Simulation summary

[r²SCAN] Be8HfZr3 (Fmmm): mean distance from Zr to its 12 nearest neighbours = 2.730 Å